alpha-Al2O3 [R-3c], Cl on O's site next to N on O's site, in its lowest form at each charge | DD-r²SCAN (remark: the supercell may bias an open shell's anisotropy; not checked against measurements) | lowest of the three principal elastic dipole components, charge +1, Fermi level pinned to the VBM (positive = lattice dilation) 16.3 eV | middle eigenvalue of the elastic dipole tensor, charge state +1, E_F at the valence band maximum (positive for lattice expansion) 20.2 eV | maximum principal elastic dipole, charge +1, E_F − E_VBM = 0 (positive for expansion) 33.2 eV